Simulation summary

We ran r2SCAN meta-GGA on triclinic RuP3 (P-1, triclinic) (T = 300 K) and found that its frequency below which heat is carried (50%) is 96 cm-1 and its frequency below which heat is carried (90%) is 180 cm-1.
When tetragonal AgZn2AlTe4 (I-42m, tetragonal) (T = 300 K) is calculated with r2SCAN+rVV10, the frequency below which heat is carried (50%) is 26 cm-1 and the frequency below which heat is carried (90%) is 72 cm-1.
We ran r2SCAN+rVV10 on Ga3AlSe4 (P63mc) (at 600 K) and found that its frequency below which heat is carried (50%) is 58 cm-1 and its frequency below which heat is carried (90%) is 107 cm-1.
When tetragonal CoCrWO6 (P42nm, tetragonal) (T = 300 K) is calculated with r2SCAN+U, the frequency below which heat is carried (50%) is 73 cm-1 and the frequency below which heat is carried (90%) is 220 cm-1.
When monoclinic MgGa2TeO6 (C2/c, monoclinic) (T = 300 K) is calculated with r2SCAN meta-GGA, the frequency below which heat is carried (50%) is 59 cm-1 and the frequency below which heat is carried (90%) is 163 cm-1.
We ran r2SCAN meta-GGA on monoclinic Zr3O3N2 (Cm, monoclinic) (T = 300 K) and found that its frequency below which heat is carried (50%) is 70 cm-1 and its frequency below which heat is carried (90%) is 205 cm-1.
We ran r2SCAN+rVV10 on tetragonal Ca3Cu2O4Br2 (I4/mmm, tetragonal) (T = 300 K) and found that its frequency below which heat is carried (50%) is 99 cm-1 and its frequency below which heat is carried (90%) is 312 cm-1.
When trigonal AgNiInF6 (P-31c, trigonal) (T = 300 K) is calculated with r2SCAN+U, the frequency below which heat is carried (50%) is 40 cm-1 and the frequency below which heat is carried (90%) is 167 cm-1.
We ran r2SCAN meta-GGA on hexagonal MoAl5 (P6322, hexagonal) (T = 600 K) and found that its frequency below which heat is carried (50%) is 114 cm-1 and its frequency below which heat is carried (90%) is 289 cm-1.
We ran r2SCAN meta-GGA on monoclinic La2GeS5 (P21/c, monoclinic) (T = 600 K) and found that its frequency below which heat is carried (50%) is 36 cm-1 and its frequency below which heat is carried (90%) is 86 cm-1.
We ran r2SCAN+U on ZnMnO2 (I-42d) (at 300 K) and found that its frequency below which heat is carried (50%) is 70 cm-1 and its frequency below which heat is carried (90%) is 140 cm-1.
When orthorhombic GeS2 (Ibam, orthorhombic) (T = 600 K) is calculated with r2SCAN+rVV10, the frequency below which heat is carried (50%) is 102 cm-1 and the frequency below which heat is carried (90%) is 234 cm-1.
We ran r2SCAN+rVV10 on Ba12FeSi3S20 (Pm) (at 300 K) and found that its frequency below which heat is carried (50%) is 32 cm-1 and its frequency below which heat is carried (90%) is 54 cm-1.
When cadmoindite (CdIn2S4) (T = 600 K) is calculated with r2SCAN meta-GGA, the frequency below which heat is carried (50%) is 30 cm-1 and the frequency below which heat is carried (90%) is 101 cm-1.
We ran r2SCAN meta-GGA on orthorhombic La2CuInS5 (Pnma, orthorhombic) (T = 300 K) and found that its frequency below which heat is carried (50%) is 40 cm-1 and its frequency below which heat is carried (90%) is 118 cm-1.
We ran r2SCAN meta-GGA on monoclinic Y2GeO5 (P21/c, monoclinic) (T = 300 K) and found that its frequency below which heat is carried (50%) is 60 cm-1 and its frequency below which heat is carried (90%) is 164 cm-1.
When Te-I (T = 600 K) is calculated with r2SCAN+rVV10, the frequency below which heat is carried (50%) is 28 cm-1 and the frequency below which heat is carried (90%) is 53 cm-1.
We ran r2SCAN+rVV10 on rhombohedral KPrS2 (R-3m, rhombohedral) (T = 600 K) and found that its frequency below which heat is carried (50%) is 65 cm-1 and its frequency below which heat is carried (90%) is 122 cm-1.
We ran r2SCAN meta-GGA on alpha-Li2O (T = 300 K) and found that its frequency below which heat is carried (50%) is 232 cm-1 and its frequency below which heat is carried (90%) is 431 cm-1.
We ran r2SCAN+rVV10 on orthorhombic BaY2Te4 (Cmcm, orthorhombic) (T = 300 K) and found that its frequency below which heat is carried (50%) is 42 cm-1 and its frequency below which heat is carried (90%) is 114 cm-1.
We ran r2SCAN+U on rhombohedral SrMn(BO3)2 (R-3, rhombohedral) (T = 600 K) and found that its frequency below which heat is carried (50%) is 74 cm-1 and its frequency below which heat is carried (90%) is 324 cm-1.
We ran r2SCAN meta-GGA on cubic ThO2 (Fm-3m, cubic) (T = 300 K) and found that its frequency below which heat is carried (50%) is 95 cm-1 and its frequency below which heat is carried (90%) is 331 cm-1.
When defect chalcopyrite CdIn2Te4 (I-4, tetragonal) (T = 600 K) is calculated with r2SCAN+rVV10, the frequency below which heat is carried (50%) is 26 cm-1 and the frequency below which heat is carried (90%) is 49 cm-1.
We ran r2SCAN meta-GGA on monoclinic CaScAlSiO6 (C2, monoclinic) (T = 300 K) and found that its frequency below which heat is carried (50%) is 82 cm-1 and its frequency below which heat is carried (90%) is 232 cm-1.